[DFT-HSE06] 4H-SiC in P63mc, Mg_{Si}–H_{i} complex, 4H polytype, charge 0, spin 1/2, on the quasi-cubic site of Si, about C1 symmetry, nucleus: H with 1 C at 1.08 Å and 1 Mg at 1.75 Å, part of the defect, 3.04 Å from the atom with the most spin: isotropic ¹H HFCC a_iso = 0.24 MHz, ¹H dipolar hyperfine coupling T (A∥ = a_iso + 2T) = 1.51 MHz, Voronoi spin population of the atom = 0.004 electrons
[DD-PBE0 on HSE06 geometries] Si-I, Ge_{Si}–H_{i} complex, charge 0, spin 1/2, about C3v symmetry, nucleus: H with 1 Si at 1.58 Å and 1 Ge at 1.71 Å, part of the defect, 1.71 Å from the atom with the most spin (remark: this charge is never the stable one; probably depends on the cell's size): isotropic ¹H HFCC a_iso = -27.8 MHz, ¹H dipolar hyperfine coupling T (A∥ = a_iso + 2T) = 8.35 MHz, Voronoi spin population of the atom = 0.055 electrons
[r2SCAN on HSE06 geometries] Si2N2O in Cmc21, vacancy of N next to interstitial H, charge -1, spin 1/2, about C1 symmetry, nucleus: H with 1 Si at 1.54 Å, part of the defect, 1.54 Å from the atom with the most spin (remark: this charge is never the stable one): isotropic ¹H HFCC a_iso = 99.1 MHz, ¹H dipolar hyperfine coupling T (A∥ = a_iso + 2T) = -4.40 MHz, Voronoi spin population of the atom = 0.120 electrons
[PBEsol on HSE06 geometries] monoclinic HfO2 in P21/c, interstitial H next to interstitial H, charge +1, spin 1/2, about C1 symmetry, nucleus: H with 1 O at 0.98 Å and 1 Hf at 2.37 Å, part of the defect, 3.11 Å from the atom with the most spin (remark: this charge is never the stable one): isotropic ¹H HFCC a_iso = 0.76 MHz, ¹H dipolar hyperfine coupling T (A∥ = a_iso + 2T) = 0.98 MHz, Voronoi spin population of the atom = 0.004 electrons